Simulation summary

When the initial uptake of bis(cyclopentadienyl)cobalt after the inhibitor acetylacetone (enol) (100 Pa; a full layer wherever it stays) on bare Cu(111) surface relative to amorphous SiO2 with 4.1 OH nm⁻² (10 Pa precursor partial pressure) is calculated with transition-state theory on r²SCAN+rVV10 (no better than guessing on published processes) (remark: this method missed its lab check on sticking probabilities; first steps on ideal surfaces, not a film's selectivity; one patch of a glass that a learned potential made; the limits are for a further step that takes 1 s or no time; the slab has a lower form; this approach missed its lab check on selectivity; uptake on Cu(111) is rough), the lower bound on log10 of the ratio of uptake rates, Cu(111) to SiO2, at 250 °C is -7.5, the lower bound on log10 of the ratio of uptake rates, Cu(111) to SiO2, at 350 °C is -7.0, the upper limit of log10(R_Cu(111)/R_SiO2) for uptake at 250 °C is -5.1 and the upper limit of log10(R_Cu(111)/R_SiO2) for uptake at 350 °C is -4.1.